Computed values

compound	system	theory	remark	result
SnSSe/SnS₂ heterobilayer (SnSSe on top, S-Sn-Se from the bottom) with the top layer slid 1/6 of the long cell diagonal from AbC CbA stacking	lateral sites named A, B, C from below, anions in upper case, cations in lower case, layers strained to a common in-plane lattice, AbC AcB at 1/3	r²SCAN+rVV10	not checked against measurements	E − E(AbC AcB) 49.70 meV per unit cell; vertical distance between the nearest atomic planes of adjacent layers 3.488 Å; electrostatic potential jump from the vacuum below to the vacuum above 302.2 mV
a bilayer of PtSSe (Se-Pt-S from the bottom) on ZrS2 midway between AbC AcB and AbC BaC stacking	sites lettered from the bottom, anions in capitals, strained to a common lattice	rev-vdW-DF2	not checked against measurements; sensitive to the choice of valence shells	E − E(AbC AcB) 22.48 meV per unit cell; vertical distance between the nearest atomic planes of adjacent layers 3.112 Å
an antiparallel bilayer of CdCl2 on ZrSe2 in AbC BaC stacking	sites lettered from the bottom, anions in capitals, strained to a common lattice	HSE06-D3(BJ) on r²SCAN+rVV10 geometries	not checked against measurements; sensitive to the layer spacing, which this method didn't relax	E − E(AbC AcB) 10.80 meV per unit cell